| Formula | Case | Method | Remark | Result |
|---|---|---|---|---|
| a-SiO₂ slab with 4.1 surface OH per nm² | reaction O-H* + MoF6 → O-MoF5* + HF at a full inhibitor layer of butylphosphonic acid (bound by BuPO3H2 + OH* → PC4H10O3* + H2O; 3.4 per nm²), less one molecule per cell,, lateral cell area 1.45 nm², under 10 Pa of gas | transition-state theory on r2SCAN+rVV10 | not checked against measurements; an unconfirmed saddle; one patch of a glass that a learned potential made; the slab has a lower form; with estimated vibrations | lg(A/s⁻¹) for the forward reaction of the adsorbed reactant, T = 400 °C 13.2; common logarithm of the forward reaction rate coefficient (per second, from the adsorbed state) at 400 °C 2.7 |
| an extra Ru atom in amorphous AlN | charge -1, Fermi level at mid-gap, mean over cells' lowest sites | HSE06 on r2SCAN geometries | not checked against measurements; a learned potential made the glass | dissolution energy with respect to a free Ru atom -2.30 eV |